First-principles data

Q: What does MACE-MPA-0 (machine-learned potential) give for TiNbW2N4 (Pmm2)?
A: The frequency of the lowest Γ-point optical mode (negative values denote imaginary frequencies) is 93.76 cm-1.

Task: estimate the PET-OMat-S (machine-learned potential) result for hexagonal Mn3Ge ((0001) plane strained biaxially by +1.6%).
Answer: frequency of the lowest Γ-point optical mode (negative values denote imaginary frequencies) 94.91 cm-1

Q: What does r2SCAN meta-GGA give for tetragonal B7N4P3 (I-4m2, No. 119) (under 3 GPa)?
A: The frequency of the lowest Γ-point optical mode (negative values denote imaginary frequencies) is 195.0 cm-1, the isotropic average of the lattice thermal conductivity tensor at 300 K is 114.3 W/m-K, the κ_lat ⊥ c at 300 K is 138.6 W/m-K and the Tr(κL)/3 at 300 K with zero isotopic mass variance is 124.7 W/m-K.

Task: estimate the GGA-PBEsol result for orthorhombic Co4Zr3Ge4 (Immm, No. 71) ((001) plane strained biaxially by -0.8%).
Answer: frequency of the lowest Γ-point optical mode (negative values denote imaginary frequencies) 97.97 cm-1

Q: What does PET-OMat-S (machine-learned potential) give for cubic V4NbTa (F-43m, No. 216)?
A: The frequency of the lowest Γ-point optical mode (negative values denote imaginary frequencies) is 156.9 cm-1.

Q: What does rVV10 give for monoclinic Ga5InTe3Se3 (Cm, No. 8) (ε = +2% along [010], all other strain components zero)?
A: The frequency of the lowest Γ-point optical mode (negative values denote imaginary frequencies) is 40.40 cm-1.

Task: estimate the PET-MAD-S 1.6 (machine-learned potential) result for monoclinic V2Zr2CN3 (Pm, No. 6).
Answer: frequency of the lowest Γ-point optical mode (negative values denote imaginary frequencies) 128.7 cm-1

Task: estimate the HSE06 hybrid DFT result for orthorhombic Hg2MgSe2Te (Imm2, No. 44).
Answer: frequency of the lowest Γ-point optical mode (negative values denote imaginary frequencies) 25.37 cm-1

Task: estimate the r2SCAN meta-GGA result for LN-type TiZnO3 (ε_biax = +3% in the (0001) plane, all other strains zero).
Answer: frequency of the lowest Γ-point optical mode (negative values denote imaginary frequencies) 109.8 cm-1, mean high-frequency relative permittivity 5.439, directionally averaged long-wavelength refractive index 2.332 and optical anisotropy Δn (ne − no) -0.218

Task: estimate the DFT-LDA result for Cs2HgPbSe4 (I-4).
Answer: frequency of the lowest Γ-point optical mode (negative values denote imaginary frequencies) 17.21 cm-1

Task: estimate the GGA-PBEsol result for triclinic VTaZnO6 (P1, No. 1).
Answer: frequency of the lowest Γ-point optical mode (negative values denote imaginary frequencies) 58.22 cm-1, mean high-frequency relative permittivity 4.038 and directionally averaged long-wavelength refractive index 2.010

Q: What does PET-OMAD-S (machine-learned potential) give for tetragonal AlPSe4 (I-4, No. 82)?
A: The frequency of the lowest Γ-point optical mode (negative values denote imaginary frequencies) is 56.65 cm-1.

Task: estimate the GGA-PBEsol result for trigonal ZnRa2F6 (P-3m1, No. 164).
Answer: frequency of the lowest Γ-point optical mode (negative values denote imaginary frequencies) 53.28 cm-1, mean high-frequency relative permittivity 2.814, directionally averaged long-wavelength refractive index 1.677 and optical anisotropy Δn (ne − no) -0.010

Q: What does r2SCAN meta-GGA give for rhombohedral Cd5Se4Te (R3m, No. 160)?
A: The frequency of the lowest Γ-point optical mode (negative values denote imaginary frequencies) is 22.08 cm-1.

Task: estimate the optB88-vdW result for α-SnO (P4/nmm) (-2% uniaxial strain along [110]).
Answer: frequency of the lowest Γ-point optical mode (negative values denote imaginary frequencies) 105.7 cm-1

Task: estimate the HSE06 hybrid DFT result for orthorhombic PtRhWV (Pmmm, No. 47).
Answer: frequency of the lowest Γ-point optical mode (negative values denote imaginary frequencies) 114.5 cm-1

Q: What does SevenNet-l3i5 (machine-learned potential) give for monoclinic Al2Mo3Ti2Ta (C2, No. 5)?
A: The frequency of the lowest Γ-point optical mode (negative values denote imaginary frequencies) is 100.9 cm-1.

Q: What does PET-OMAD-S+D3(BJ) (machine-learned potential) give for Hg3Zn2Te5 (I-4m2) (+2.4% uniaxial strain along [001])?
A: The frequency of the lowest Γ-point optical mode (negative values denote imaginary frequencies) is 12.67 cm-1.

Q: What does HSE06 hybrid DFT give for monoclinic Al3CuLa2 (Cm, No. 8)?
A: The frequency of the lowest Γ-point optical mode (negative values denote imaginary frequencies) is 74.72 cm-1.

Task: estimate the SevenNet-l3i5+D3(BJ) (machine-learned potential) result for monoclinic Mg3LiRbO4 (Cm, No. 8).
Answer: frequency of the lowest Γ-point optical mode (negative values denote imaginary frequencies) 97.60 cm-1

Q: What does GGA-PBEsol give for trigonal Al2Cr7 (P-3m1, No. 164)?
A: The frequency of the lowest Γ-point optical mode (negative values denote imaginary frequencies) is 162.2 cm-1.

Task: estimate the r2SCAN meta-GGA result for rhombohedral ZnSiO3 (R3c, No. 161).
Answer: frequency of the lowest Γ-point optical mode (negative values denote imaginary frequencies) 103.7 cm-1 and κ_lat ⊥ c at 300 K 10.67 W/m-K

Q: What does PET-OMat-S (machine-learned potential) give for monoclinic Bi6La3SbAs2 (C2/m, No. 12) (ε_biax = +1% in the (010) plane, all other strains zero) (remark: doubtful: it relaxed to a cell whose proportions differ from the given one's by over 8%)?
A: The frequency of the lowest Γ-point optical mode (negative values denote imaginary frequencies) is 16.40 cm-1.

Q: What does PET-MAD-S 1.6 (machine-learned potential) give for orthorhombic Ag2GeS2Te (Cmc21, No. 36) (+1.5% shear, axes [010] and [001])?
A: The frequency of the lowest Γ-point optical mode (negative values denote imaginary frequencies) is 22.24 cm-1.